Calculated properties

LDA run on NiO (No. 64), in the SnO lattice finished: net magnetic moment = 1.00 μB/atom
PBE run on AlAu2Mn (No. 225) finished: net magnetic moment = 0.97 μB/atom; vs experiment: saturation moment per atom 1.05 μB (L2_1)
optB88-vdW run on CrGe3Y (No. 194), ferromagnetically ordered finished: net magnetic moment = 0.25 μB/atom
PBEsol run on Ti3Se4 (C2/m) finished: net magnetic moment = 0.03 μB/atom
PBEsol run on CoCuMn2Sb2 (No. 115) finished: net magnetic moment = 1.33 μB/atom
PBE run on Co4Al3Fe (P4/mmm), +1% biaxial strain in the (100) plane finished: net magnetic moment = 0.66 μB/atom
PBEsol run on CoCu2Ni3Sn2 (No. 6), ε_biax = +0.8% in the (010) plane finished: net magnetic moment = 0.06 μB/atom
LDA run on MgMnTe2 (No. 115), +1.2% uniaxial deformation along [001] finished: net magnetic moment = 0.00 μB/atom